{"formula": "amorphous SiO2 with 4.1 OH per nm²", "case": "band of the wag of CH2 bonded to C and N (mixed with the umbrella of CH3 bonded to C; 3 modes per cell) at the reacting site after the step O-H* + Hf(NEtMe)4 → O-Hf(NEtMe)3* + HNEtMe, 1.5 nm² cell", "xc": "r2SCAN+rVV10", "remark": "not checked against measurements; one small patch, and a learned potential made the glass; the product may have lower forms", "IR band intensity per simulation cell (electric field along the surface normal) [km/mol]": 9.8}
{"formula": "H-saturated Si(100)-2×1 (two H per dimer, one on each Si)", "case": "band of the antisymmetric C-H stretch of CH3 bonded to N (the higher in wavenumber of 2 such; 3 modes per cell) at the reacting site after the step Si-H* + HfCp(NMe2)3 → Si-Hf(C5H5)(NMe2)2* + HNMe2, cell covering 1.2 square nanometres", "xc": "DFT-PBEsol", "remark": "not checked against measurements; the product may have lower forms", "IR band intensity per simulation cell (electric field along the surface normal) [km/mol]": 3.5}